Calculated properties

[r2SCAN+SOC] (110) tetragonal Mg4AgGa5 surface (P4/mmm), 8.5 Å film: density of states within about 0.2 eV of the Fermi energy = 0.368 states/eV per atom
[BLYP] (001) tetragonal TiVGe surface (P4/nmm), 21.0 Å film: density of states within about 0.2 eV of the Fermi energy = 0.892 states/eV per atom, spin polarisation near the Fermi level = 21.29 %, largest single-site spin moment (m_max) = 0.679 μ_B
[SG4] (11-20) hexagonal YZrB4 surface (P6/mmm), 8.0 Å film: density of states within about 0.2 eV of the Fermi energy = 0.414 states/eV per atom
[r2SCAN+D3(BJ)-ATM] (110) tetragonal Mg2Zr2Ti surface (I4/mmm), 8.5 Å film: density of states within about 0.2 eV of the Fermi energy = 1.087 states/eV per atom